DFT results

NaP₁₅ (sodium phosphide) in P1̄, electrons in the conduction band; r²SCAN + SOC; Seebeck coefficient at 300 K (doping 1e+18 per cm³): -562 μV/K; Seebeck coefficient at 300 K (doping 1e+19 per cm³): -364 μV/K; Seebeck coefficient at 300 K (doping 1e+20 per cm³): -174 μV/K; Seebeck coefficient at 300 K (doping 1e+21 per cm³): -43 μV/K